Calculated properties

[r2SCAN meta-GGA] Sc6RuCo (I4/mmm), (100) surface, 11.1 Å film (remark: doubtful): specific surface energy = 1.45 J/m²
[r2SCAN meta-GGA] BiO2 (dibismuth tetroxide) (C2/c, no. 15), (110)-oriented surface, 15.4 Å slab: specific surface energy = 1.03 J/m²
[DFT-LDA] (100) MgPt2Al surface (I4/mmm, no. 139), 10.2 Å slab (remark: doubtful: it includes the strain energy of another functional's geometry): specific surface energy = 1.72 J/m²
[DFT (PBEsol)] (110) CrRh2 surface (I4/mmm, no. 139), 9.4 Å slab: specific surface energy = 2.87 J/m²